{"compound": "monoclinic Sc6Ir2O", "space_group": "P21/c", "method": "r²SCAN, with independent particles", "film k at 248 nm": 2.36, "film refractive index at 248 nm": 1.76}
{"compound": "orthorhombic PbZn2SnN4", "space_group": "Pmn21", "system": "temperature: 300, mass of: Sn, mass: 28.1", "method": "Boltzmann equation in the hybrid HSE06, with Sn's mass set to 28.1", "proportion of lattice thermal conductivity due to interband phonon tunnelling at 300 K (Boltzmann transport, HSE06, modified mass for one element) [%]": 0.37, "Γ_4ph/Γ_total of heat-carrying modes (300 K, BTE, HSE06, modified mass for one element) [%]": 4.9, "MFP above which phonons carry half of the heat at 300 K (HSE06 Boltzmann transport, mass of one element altered) [nm]": 499.3, "a-axis lattice thermal conductivity at 300 K (BTE, HSE06, atomic mass of one element modified) [W/(m·K)]": 35.13, "b-axis lattice thermal conductivity κ_lat at 300 K with mass substitution on one element (HSE06, phonon BTE) [W/(m·K)]": 31.10, "c-axis κ_L at 300 K (HSE06, phonon BTE, one element's mass modified) [W/(m·K)]": 32.63}